Calculated properties

According to RPBE ΔSCF on r²SCAN+rVV10 geometries, a surface W atom (bonded to 10 W, and to O of the adsorbate; 0.1 Å above the adsorbate-free surface's top heavy atom) beside intact adsorbed iPrOH on bare W(110) (coverage 0.88 per nm²) (remark: its lab check passed, but had no case like this) has a W 4f7/2 core-level binding energy relative to EF (calibrated against one experimental peak) of 31.45 eV and a ΔEB(W 4f7/2) relative to the substrate line of 0.06 eV.